First-principles data

| Compound | Symmetry | Functional | a-axis electrical conductivity per relaxation time σ/τ of the undoped material at 600 K [×10¹⁸ per Ω m s] | a-axis electrical conductivity per relaxation time σ/τ of the undoped material at 900 K [×10¹⁸ per Ω m s] | σc/τ (undoped, 600 K) [×10¹⁸ per Ω m s] | σc/τ (undoped, 900 K) [×10¹⁸ per Ω m s] |
|---|---|---|---|---|---|---|
| Cu3VTe3S | R3m, No. 160 | HSE06 with spin–orbit coupling | 0.00071 | 0.031 | 0.00039 | 0.018 |